Simulation summary

the reaction Sc(cyclo[CCHCHCHCH])(Me-amd)(Cp)* → Sc(Me-amd)(Cp)* + cyclo[CCHCHCHCH]* on Sc/Si-terminated ScSi(010) (axes c < a < b), Me-amd: N,N'-dimethylacetamidinate / rev-vdW-DF2 (remark: the saddle is mainly another motion than the bond's breaking) / Sc-C distance in the transition state (breaking bond): 2.50 Å / magnitude of the transition state's imaginary frequency (rigid slab): 46 cm-1 / net Bader charge on the adsorbate in the transition state: -1.42 e / zero-point correction to the forward barrier: -0.05 eV